First-principles data

## Na3BiV2O8 (No. 147)
DFT-r2SCAN results
net magnetic moment: 0.0 μB/atom

## CsCrP (No. 11)
r²SCAN+rVV10 results
net magnetic moment: 0.3 μB/atom

## EuAu2Al2 (No. 139)
DFT-PBE results
net magnetic moment: 0.0 μB/atom

## trichloroamine (NCl3) (No. 36)
r²SCAN+D4 results
net magnetic moment: 0.0 μB/atom

## Cu4TiTe4 (Amm2)
DFT-r2SCAN results
net magnetic moment: 0.0 μB/atom

## D019 Mn3Ga (P63/mmc)
DFT-r2SCAN results
net magnetic moment: 1.0 μB/atom
expt.: saturation moment per atom 0.015 μB (Ni3Sn type (D0_19), 0 K, from saturation magnetization)

## Fe4Co8GaGe3 (No. 221)
DFT-r2SCAN results
net magnetic moment: 1.4 μB/atom

## Rb2MnClF4 (No. 123)
DFT-HSE06 results
net magnetic moment: 0.0 μB/atom